Simulation summary

crystal & symmetry & system & theory & ionization potential [eV] \\
\hline
CdGePAs & R3m & (11-20) surface, 4.1 Å film & PBEsol & 5.51 \\
AlBN$_{2}$ & - & ultrathin sheet & MS2 & 5.45 \\